{"formula": "Sn6SSe2Te3", "sg": "C2/m", "case": "-1% biaxial strain in the (001) plane", "xc": "PET-OMAD-S (machine-learned potential)", "V/N [Å³/atom]": 27.9}
{"formula": "orthorhombic MnFeCoNi", "sg": "Cmmm, orthorhombic", "case": "at 1.5 GPa", "xc": "DFT (LDA)", "V/N [Å³/atom]": 9.8}